Computed values

parallel bilayer of CdCl2 with its upper layer shifted 5/12 of the cell's long diagonal from AbC CaB stacking, sites lettered from the bottom, anions in capitals, AbC AbC is at 1/3
functional: r2SCAN+rVV10
remark: not checked against measurements
total energy referenced to the AbC AbC stacking order: 7.40 meV per unit cell
vertical distance between the nearest atomic planes of adjacent layers: 3.056 Å

parallel bilayer of CaI2 in AbC CaB stacking, sites lettered from the bottom, anions in capitals
functional: HSE06-D3(BJ) on r2SCAN+rVV10 geometries
remark: not checked against measurements; sensitive to the layer spacing, which this method didn't relax
total energy referenced to the AbC AbC stacking order: 113.33 meV per unit cell